Computed values

Ni3V, (10-10)-oriented slab, roughly 8 Å in thickness, outermost Ni sites occupied by Pd; HSEsol; mean density of states in a window of roughly ±0.2 eV centred on EF 0.434 states/eV per atom
Al2AuCa in Cmcm, (001) surface plane, slab thickness = 7.0 Å; TM (remark: doubtful); mean density of states in a window of roughly ±0.2 eV centred on EF 0.638 states/eV per atom
In2NbTa2Se6 in R32, (10-11) surface plane, slab thickness = 10.1 Å; HSE06; mean density of states in a window of roughly ±0.2 eV centred on EF 0.301 states/eV per atom
Sn6PdPt2 in P-3m1, (10-10) surface plane, slab thickness = 7.9 Å; r²SCAN (remark: doubtful); mean density of states in a window of roughly ±0.2 eV centred on EF 0.518 states/eV per atom
Ag4Sc in I4/m, (110) surface plane, slab thickness = 4.6 Å; PBEsol (remark: doubtful); mean density of states in a window of roughly ±0.2 eV centred on EF 0.575 states/eV per atom
RuCeSi3 in I4mm, (100) surface plane, slab thickness = 6.2 Å; PBEsol; mean density of states in a window of roughly ±0.2 eV centred on EF 1.700 states/eV per atom
Cr2V in Cmcm; r²SCAN; mean density of states in a window of roughly ±0.2 eV centred on EF 0.512 states/eV per atom
AuIrLa3 in Cmcm, (100) surface plane, slab thickness = 8.3 Å; HSE06; mean density of states in a window of roughly ±0.2 eV centred on EF 0.781 states/eV per atom
NiPtSr2O6 in R-3, (11-20) surface plane, slab thickness = 11.1 Å; PBEsol; mean density of states in a window of roughly ±0.2 eV centred on EF 0.638 states/eV per atom
Zn3Ni2Pd in P4/mmm; HSE06; mean density of states in a window of roughly ±0.2 eV centred on EF 0.212 states/eV per atom
CoRhSrSi2 in I-4m2; BLYP; mean density of states in a window of roughly ±0.2 eV centred on EF 0.377 states/eV per atom
Al2CuNi2 in P3m1, (11-20) surface plane, slab thickness = 7.9 Å; PBEsol; mean density of states in a window of roughly ±0.2 eV centred on EF 0.546 states/eV per atom
Ag2PdBa in R-3m; PBEsol; mean density of states in a window of roughly ±0.2 eV centred on EF 0.406 states/eV per atom; average vF 6.240 10⁵ m/s
Pd2P in Fm-3m; BEEF-vdW; mean density of states in a window of roughly ±0.2 eV centred on EF 0.680 states/eV per atom; average vF 5.733 10⁵ m/s
GdPdSb, (10-10) film, about 8 Å thick; LDA+U; mean density of states in a window of roughly ±0.2 eV centred on EF 0.299 states/eV per atom; spin polarization near the Fermi level 34.81 %; largest single-site spin moment (m_max) 6.931 Bohr magnetons
NiCo4Ru in Amm2; PBEsol; mean density of states in a window of roughly ±0.2 eV centred on EF 1.144 states/eV per atom; spin polarization near the Fermi level -15.83 %; Voigt–Reuss–Hill shear modulus 124.4 GPa; modulus of elasticity (Hill average) 320.5 GPa; largest single-site spin moment (m_max) 1.736 Bohr magnetons; Poisson's ratio from the Hill-averaged bulk and shear moduli 0.288